According to LDA+SOC, AgCo2Hf (P4/mmm, tetragonal) has a magnetic moment of 0.19 μB/atom.